Calculated properties

According to r2SCAN, La4O4S3 [Amm2] has a strongest Raman line of 408 cm-1, a strongest Raman line percent of area of 80, a strongest Raman line efficiency of 8600 ×10⁻⁹ per cm per sr, a total Raman efficiency of 11000 ×10⁻⁹ per cm per sr and a mean electronic permittivity of 5.35. In the lab, Ga2S3 (γ, F-43m) shows an electronic permittivity of 5.8 (298 K, infrared reflectivity). According to r2SCAN, hexagonal Ga2S3 [P61] has a strongest Raman line of 227 cm-1, a strongest Raman line percent of area of 45, a strongest Raman line efficiency of 1000 ×10⁻⁹ per cm per sr, a total Raman efficiency of 2200 ×10⁻⁹ per cm per sr and a mean electronic permittivity of 5.46. At the r2SCAN level, Ba3SiO5 [I4/mcm] shows a strongest Raman line of 820 cm-1, a strongest Raman line percent of area of 30, a strongest Raman line efficiency of 28 ×10⁻⁹ per cm per sr, a total Raman efficiency of 94 ×10⁻⁹ per cm per sr and a mean electronic permittivity of 3.56. According to r2SCAN, InB5O10H2 [C2] has a strongest Raman line of 483 cm-1, a strongest Raman line percent of area of 11, a strongest Raman line efficiency of 10 ×10⁻⁹ per cm per sr, a total Raman efficiency of 88 ×10⁻⁹ per cm per sr and a mean electronic permittivity of 2.97. At the r2SCAN+rVV10 and r2SCAN level, Sn2SeS [Pmc21] shows a strongest Raman line of 156 cm-1, a strongest Raman line percent of area of 18, a strongest Raman line efficiency of 22000 ×10⁻⁹ per cm per sr, a total Raman efficiency of 120000 ×10⁻⁹ per cm per sr and a mean electronic permittivity of 13.86. According to r2SCAN, MoN2 [P-6m2] has a strongest Raman line of 1085 cm-1, a strongest Raman line percent of area of 86, a strongest Raman line efficiency of 18000 ×10⁻⁹ per cm per sr, a total Raman efficiency of 21000 ×10⁻⁹ per cm per sr and a mean electronic permittivity of 14.88. According to r2SCAN+rVV10 and r2SCAN, BiInS3 (bismuth indium sulfide) [Ama2] has a strongest Raman line of 298 cm-1, a strongest Raman line percent of area of 24, a strongest Raman line efficiency of 4000 ×10⁻⁹ per cm per sr, a total Raman efficiency of 17000 ×10⁻⁹ per cm per sr and a mean electronic permittivity of 8.02. At the r2SCAN level, Ag2ZnSiS4 [Pmn21] shows a strongest Raman line of 393 cm-1, a strongest Raman line percent of area of 28, a strongest Raman line efficiency of 500 ×10⁻⁹ per cm per sr, a total Raman efficiency of 1800 ×10⁻⁹ per cm per sr and a mean electronic permittivity of 5.81. According to r2SCAN+rVV10 and r2SCAN, HgP2 [R3m] has a strongest Raman line of 435 cm-1, a strongest Raman line percent of area of 37, a strongest Raman line efficiency of 11000 ×10⁻⁹ per cm per sr, a total Raman efficiency of 31000 ×10⁻⁹ per cm per sr and a mean electronic permittivity of 16.78. When GaAs (F-43m) is measured, the electronic permittivity is 10.88 (300 K). According to r2SCAN, wurtzite GaAs [P63mc] has a strongest Raman line of 253 cm-1, a strongest Raman line percent of area of 60, a strongest Raman line efficiency of 1700 ×10⁻⁹ per cm per sr, a total Raman efficiency of 2800 ×10⁻⁹ per cm per sr and a mean electronic permittivity of 11.08. According to r2SCAN, ZnCdSeS [R3m] has a strongest Raman line of 162 cm-1, a strongest Raman line percent of area of 75, a strongest Raman line efficiency of 500 ×10⁻⁹ per cm per sr, a total Raman efficiency of 670 ×10⁻⁹ per cm per sr and a mean electronic permittivity of 6.12. According to r2SCAN, Ag2Sr2TeSeF2 [P4mm] has a strongest Raman line of 70 cm-1, a strongest Raman line percent of area of 34, a strongest Raman line efficiency of 410 ×10⁻⁹ per cm per sr, a total Raman efficiency of 1200 ×10⁻⁹ per cm per sr and a mean electronic permittivity of 5.40. At the r2SCAN level, Y3GaS6 (yttrium gallium sulfide) [Cmc21] shows a strongest Raman line of 255 cm-1, a strongest Raman line percent of area of 7, a strongest Raman line efficiency of 130 ×10⁻⁹ per cm per sr, a total Raman efficiency of 1800 ×10⁻⁹ per cm per sr and a mean electronic permittivity of 5.94. According to r2SCAN+rVV10 and r2SCAN, Ba4BiAsO [I4mm] has a strongest Raman line of 71 cm-1, a strongest Raman line percent of area of 47, a strongest Raman line efficiency of 1400 ×10⁻⁹ per cm per sr, a total Raman efficiency of 3100 ×10⁻⁹ per cm per sr and a mean electronic permittivity of 8.17. According to r2SCAN, LaNbO4 [I41/a] has a strongest Raman line of 807 cm-1, a strongest Raman line percent of area of 24, a strongest Raman line efficiency of 300 ×10⁻⁹ per cm per sr, a total Raman efficiency of 1200 ×10⁻⁹ per cm per sr and a mean electronic permittivity of 4.33. According to r2SCAN, K4PbF6 (potassium lead fluoride) [R-3c] has a strongest Raman line of 365 cm-1, a strongest Raman line percent of area of 25, a strongest Raman line efficiency of 8.9 ×10⁻⁹ per cm per sr, a total Raman efficiency of 35 ×10⁻⁹ per cm per sr and a mean electronic permittivity of 2.20. According to r2SCAN+rVV10 and r2SCAN, Ba3B2S6 [C2/c] has a strongest Raman line of 444 cm-1, a strongest Raman line percent of area of 16, a strongest Raman line efficiency of 110 ×10⁻⁹ per cm per sr, a total Raman efficiency of 700 ×10⁻⁹ per cm per sr and a mean electronic permittivity of 4.19. At the r2SCAN level, Y7ScO12 (yttrium scandium oxide) [C2/c] shows a strongest Raman line of 378 cm-1, a strongest Raman line percent of area of 19, a strongest Raman line efficiency of 45 ×10⁻⁹ per cm per sr, a total Raman efficiency of 230 ×10⁻⁹ per cm per sr and a mean electronic permittivity of 3.82. At the r2SCAN level, MgCu2SiS4 [Pmn21] shows a strongest Raman line of 387 cm-1, a strongest Raman line percent of area of 34, a strongest Raman line efficiency of 1100 ×10⁻⁹ per cm per sr, a total Raman efficiency of 3200 ×10⁻⁹ per cm per sr and a mean electronic permittivity of 6.02. At the r2SCAN+rVV10 and r2SCAN level, Ga2Te2Se [Cc] shows a strongest Raman line of 127 cm-1, a strongest Raman line percent of area of 47, a strongest Raman line efficiency of 6900 ×10⁻⁹ per cm per sr, a total Raman efficiency of 15000 ×10⁻⁹ per cm per sr and a mean electronic permittivity of 8.19. At the r2SCAN level, ZrSrGe2O7 [C2] shows a strongest Raman line of 517 cm-1, a strongest Raman line percent of area of 14, a strongest Raman line efficiency of 47 ×10⁻⁹ per cm per sr, a total Raman efficiency of 340 ×10⁻⁹ per cm per sr and a mean electronic permittivity of 3.43. According to r2SCAN+rVV10 and r2SCAN, MoCdTeO6 [P-421m] has a strongest Raman line of 967 cm-1, a strongest Raman line percent of area of 23, a strongest Raman line efficiency of 600 ×10⁻⁹ per cm per sr, a total Raman efficiency of 2600 ×10⁻⁹ per cm per sr and a mean electronic permittivity of 4.52. According to r2SCAN, Zr2RuPtSb2 [I-42d] has a strongest Raman line of 205 cm-1, a strongest Raman line percent of area of 15, a strongest Raman line efficiency of 1600 ×10⁻⁹ per cm per sr, a total Raman efficiency of 10000 ×10⁻⁹ per cm per sr and a mean electronic permittivity of 16.05. At the r2SCAN level, Mg2CdS3 (magnesium cadmium sulfide) [Fdd2] shows a strongest Raman line of 83 cm-1, a strongest Raman line percent of area of 16, a strongest Raman line efficiency of 30 ×10⁻⁹ per cm per sr, a total Raman efficiency of 190 ×10⁻⁹ per cm per sr and a mean electronic permittivity of 4.25.